First-principles data

| formula | case | functional | mean bond length from Cd to the ligand's sulfuryl O [Å] | mean bond length ⟨Cd–O<sub>w</sub>⟩ [Å] | H-bond count with outer waters (solute as donor) | number of hydrogen bonds accepted from outer-sphere water molecules |
|---|---|---|---|---|---|---|
| aqueous [Cd(SO4)(H2O)5] | octahedral, singlet, ligand bound by 1 sulfuryl O; ligand, in any protonation state: sulfate | B3LYP-D4/C-PCM with 12 explicit outer waters | 2.359 | 2.340 | 8 | 8 |